Simulation summary

When an ordered alloy with lithium at a site fraction x = 1/16 on the ruthenium sublattice of Ru (P63/mmc) (cell formula Ru15Li, SG P-6m2, charge 0, tensile axis [0001], other σij = 0) is calculated with r²SCAN (remark: run without spin, though a magnetic state lies lower at the highest stress), the interatomic distance for the most elongated Ru–Ru neighbor pair under 12.5% tensile strain is 3.039 Å, the interatomic distance for the most elongated Ru–Ru neighbor pair under 15% tensile strain is 3.126 Å, the interatomic distance for the most elongated Ru–Ru neighbor pair under 17.5% tensile strain is 3.207 Å and the interatomic distance for the most elongated Ru–Ru neighbor pair under 20% tensile strain is 3.285 Å.